| Compound | System | Theory | Remark | Result |
|---|---|---|---|---|
| zinc blende GaN doped with 33.3% Sc on the cation sites | zero stress, one Ga₃₂Sc₁₆N₄₈ special quasirandom structure (SQS) | r2SCAN+rVV10 | not checked against measurements | total energy relative to the wurtzite structure 57.9 meV per formula unit |
| HCOOH adsorbed on a free monolayer of MoS2, with one top S in 16 missing | coverage 0.72 per nm², intact | RPBE-D3//r2SCAN+rVV10 | not checked against measurements | adsorption energy, negative when adsorption is favourable -0.29 eV |
| an isolated pair of neutral Br and W atoms | lowest electronic state found | scalar-relativistic r2SCAN | - | gap from the lowest to the next electron configuration found with the atoms 1 Å apart 0.44 eV; gap from the lowest to the next electron configuration found with the atoms 1.2 Å apart 0.40 eV; gap from the lowest to the next electron configuration found with the atoms 1.3 Å apart 0.95 eV; gap from the lowest to the next electron configuration found with the atoms 1.4 Å apart 0.45 eV; gap from the lowest to the next electron configuration found with the atoms 1.5 Å apart 0.03 eV; gap from the lowest to the next electron configuration found with the atoms 1.6 Å apart 0.31 eV |
| gaseous TiCl3(NC4H8)⁺ | doublet, cation of: trichloro(pyrrolidino)titanium | ωB97X-D3(BJ) | the ion is at best metastable | Hirshfeld partial charge on titanium 0.52 e; Hirshfeld charge on each Cl atom -0.03 e; Hirshfeld charge on the pyrrolidino ligand 0.55 e; Hirshfeld Nα − Nβ for the Ti atom 0.03; per-atom Cl Hirshfeld spin population 0.02; Hirshfeld spin population on the pyrrolidino ligand 0.93 |